Simulation summary

Compound  System  Functional  Remark  ¹⁷O quadrupole coupling constant (C_Q) [MHz]
low-density a-InGaZnO$_{4}$ (ρ = 4.75 g/cm³)  O atom (bonded to 1 Ga and 2 Zn at 1.82 to 1.95 Å), defect-free, quenched sample 7  r2SCAN with semicore states  such values missed their lab check; a learned potential made the glass  4.74